Simulation summary

Within r2SCAN, a neutral Si vacancy in cubic CaSiO3 perovskite [Pm-3m] is found to have a change in net spin moment caused by a single vacancy of 2.38 μ_B.
Within r2SCAN+rVV10, orthorhombic Cs2 Sn1 Te4 [#62] is found to have a theoretical band-gap energy of 0.84 eV.
Er2Mo2C3 [C2/m] was studied in r2SCAN, where its crystal density equals 9.24 g/cc, its formation energy with respect to competing phases equals -59 meV per atom and its DOS at E_F equals 0.22 per eV per atom.
Within r2SCAN, tetragonal Au2 Nb3 [#139] is found to have an E_f of -0.19 eV/atom.
Within r2SCAN, tetragonal H4 Na2 Ni1 [#139] is found to have a mean atomic volume of 9.7 Å^3/atom.
SrLaMgSbO6 [Pc] was studied in r2SCAN, where its mean atomic volume equals 12.7 Å^3/atom.
Within r2SCAN+rVV10, a (101)-oriented surface of tetragonal Ag1 Cu1 Ga1 In1 Te4 [#82] is found to have a surface energy of 0.47 J/m^2.
Within r2SCAN, BaAs2O6 [C2/c] is found to have a mean atomic volume of 14.2 Å^3/atom.
Within r2SCAN, rhombohedral As2 C3 Zr5 [#166] is found to have a mean atomic volume of 15.8 Å^3/atom.
Within r2SCAN, tetragonal Cu1 In1 Mg1 Te3 [#81] is found to have a crystal density of 5.15 g/cc, a formation energy with respect to competing phases of 16 meV per atom and an energy of cohesion of 3.05 eV/atom.
orthorhombic N5 Sc4 Ti1 [#71] was studied in PBEsol, where its E_f equals -2.05 eV/atom.
The (010) surface of LiCuSe2 [Pnnm] was studied in r2SCAN+rVV10, where its depth of the conduction band minimum below the vacuum level in semilocal DFT equals 5.32 eV and its IE (semilocal DFT) equals 5.50 eV.
orthorhombic Pt1 Y3 [#62] was studied in r2SCAN, where its E_f equals -0.76 eV/atom.
orthorhombic O4 Sn1 V1 [#65] was studied in r2SCAN, where its mean atomic volume equals 10.9 Å^3/atom.
tetragonal Co3 Fe2 Mn1 [#123] (compare: elements) was studied in PBEsol, where its PBEsol band gap equals 0.00 eV.
BiNi2BP2O10 [P21/m] was studied in r2SCAN+U, where its E_f equals -2.13 eV/atom.